Calculations on PrIr3B2 (P6/mmm) with r2SCAN yield a mass per unit volume of 14.83 g/cm3, an E_compound − E_competing phases of 39 meV per atom and a DOS at the Fermi level of 0.39 per eV per atom. With r2SCAN+U+rVV10, we obtain for CaCuF4 (I4/mcm) a mass per unit volume of 4.05 g/cm3 and an E_compound − E_competing phases of -13 meV per atom. Calculations on SrRh3P2 (C2/m) with PBEsol yield a mass per unit volume of 8.05 g/cm3, an E_compound − E_competing phases of 49 meV per atom and a DOS at the Fermi level of 0.40 per eV per atom. With r2SCAN, we obtain for Ti2MoAu (P4/mmm) a mass per unit volume of 9.94 g/cm3, an E_compound − E_competing phases of -34 meV per atom, a cohesive energy per atom of 4.98 eV/atom and a DOS at the Fermi level of 0.79 per eV per atom. Calculations on SrTa2O6 (Pnma) with r2SCAN+rVV10 yield a mass per unit volume of 7.72 g/cm3, an E_compound − E_competing phases of -33 meV per atom and a cohesive energy per atom of 7.31 eV/atom. With r2SCAN, we obtain for GdRhIn5 (P4/mmm) a mass per unit volume of 8.62 g/cm3, an E_compound − E_competing phases of -26 meV per atom, a cohesive energy per atom of 3.61 eV/atom and a DOS at the Fermi level of 0.31 per eV per atom. With r2SCAN, we obtain for Nb4MoC4 (I4/m) a mass per unit volume of 7.89 g/cm3, an E_compound − E_competing phases of 13 meV per atom, a cohesive energy per atom of 7.45 eV/atom and a DOS at the Fermi level of 0.29 per eV per atom. Calculations on Zr2Ir3Si4 (Cmce) with PBEsol yield a mass per unit volume of 10.72 g/cm3, an E_compound − E_competing phases of -8 meV per atom and a DOS at the Fermi level of 0.31 per eV per atom. Calculations on LiCuMg28Al2O32 (Cmmm) with r2SCANh yield a mass per unit volume of 3.74 g/cm3 and an E_compound − E_competing phases of 36 meV per atom. With r2SCAN, we obtain for SrYGa3O7 (Cmm2) a mass per unit volume of 5.00 g/cm3, an E_compound − E_competing phases of 32 meV per atom and a cohesive energy per atom of 5.50 eV/atom. Calculations on AgZnGaSe3 (Cm) with r2SCAN+rVV10 yield a mass per unit volume of 5.58 g/cm3, an E_compound − E_competing phases of 21 meV per atom and a cohesive energy per atom of 3.26 eV/atom. With r2SCAN, we obtain for LiMgPdSb (F-43m) a mass per unit volume of 6.06 g/cm3, an E_compound − E_competing phases of 215 meV per atom, a cohesive energy per atom of 2.97 eV/atom and a DOS at the Fermi level of 0.30 per eV per atom. Calculations on MoRu7 (P-6m2) with r2SCAN yield a mass per unit volume of 12.15 g/cm3, an E_compound − E_competing phases of -11 meV per atom, a cohesive energy per atom of 6.25 eV/atom and a DOS at the Fermi level of 0.75 per eV per atom. Calculations on hydrophilite (calcium chloride) with r2SCAN yield a mass per unit volume of 2.19 g/cm3 and a cohesive energy per atom of 4.30 eV/atom. In the lab, CaCl2 (Pnnm) shows a density of 2.17 g/cm³ (orthorhombic, calculated from measured cell, X-ray density) and a cohesive energy of 296.2 kcal/mol, or 4.281 eV per atom (298 K). With r2SCAN, we obtain for BaAu5Ga3 (Cmcm) a mass per unit volume of 11.71 g/cm3, an E_compound − E_competing phases of 25 meV per atom, a cohesive energy per atom of 3.50 eV/atom and a DOS at the Fermi level of 0.34 per eV per atom. Calculations on UMn4Al8 (I4/mmm) with r2SCAN yield a mass per unit volume of 5.52 g/cm3, an E_compound − E_competing phases of -7 meV per atom, a cohesive energy per atom of 3.93 eV/atom and a DOS at the Fermi level of 0.44 per eV per atom. Experiment gives it a density of 5.6 g/cm³ (ThMn12 type, X-ray density). Calculations on Cu8Mn7FeO16 (P-1) with r2SCAN+U yield a mass per unit volume of 5.42 g/cm3 and an E_compound − E_competing phases of 5 meV per atom. Calculations on Mo2S3 (P21/m) with r2SCAN+rVV10 yield a mass per unit volume of 5.81 g/cm3, an E_compound − E_competing phases of 51 meV per atom, a cohesive energy per atom of 5.09 eV/atom and a DOS at the Fermi level of 0.34 per eV per atom. As measured, it has a density of 5.806 g/cm³ (x-ray). Calculations on Mo16Ni31Sn (Fmm2) with r2SCAN yield a mass per unit volume of 9.82 g/cm3, an E_compound − E_competing phases of 42 meV per atom, a cohesive energy per atom of 4.96 eV/atom and a DOS at the Fermi level of 0.69 per eV per atom. Calculations on Na6Fe(SO4)4 (P21/c) with r2SCAN+rVV10 yield a mass per unit volume of 2.95 g/cm3, an E_compound − E_competing phases of 5 meV per atom and a cohesive energy per atom of 4.48 eV/atom. Calculations on MnCu4 (I4/m) with r2SCAN yield a mass per unit volume of 8.53 g/cm3, an E_compound − E_competing phases of -1 meV per atom, a cohesive energy per atom of 3.80 eV/atom and a DOS at the Fermi level of 0.31 per eV per atom. With r2SCAN+rVV10, we obtain for Ta4BeAl (I422) a mass per unit volume of 13.28 g/cm3, an E_compound − E_competing phases of 56 meV per atom, a cohesive energy per atom of 7.01 eV/atom and a DOS at the Fermi level of 0.51 per eV per atom. Calculations on Ti5TaC5O (C2/m) with r2SCAN yield a mass per unit volume of 6.70 g/cm3, a cohesive energy per atom of 7.33 eV/atom and a DOS at the Fermi level of 0.293 per eV per atom. With r2SCAN, we obtain for NaLi2BO3 (Pmmn) a mass per unit volume of 2.27 g/cm3, an E_compound − E_competing phases of 21 meV per atom and a cohesive energy per atom of 5.03 eV/atom. Experiment gives NaLi2BO3 (P21/c) a density of 2.32 g/cm³ (single crystal, calculated from the measured cell, X-ray diffraction).